First-principles data

| Compound | Space group | Functional | Calculated density [g cm⁻³] | Mean NN distance [Å] | Cell parameter a [Å] | c [Å] | Minimum Th–neighbor distance d_min [Å] | experiment |
|---|---|---|---|---|---|---|---|---|
| ThSi2 (thorium disilicide) | I4/mmm, No. 139 | r²SCAN | 7.773 | 2.743 | 3.453 | 10.33 | 3.029 | ThSi2 (tetragonal, I41/amd): density = 7.79 g/cm³ |